formula, space group, method, remark, highest optical phonon frequency at Γ [1/cm]
BaSrZnAs2, Cmc21, DFT-r2SCAN, without LO-TO splitting, 187
TiY3N4, Pm, DFT-HSE06, without LO-TO splitting, 588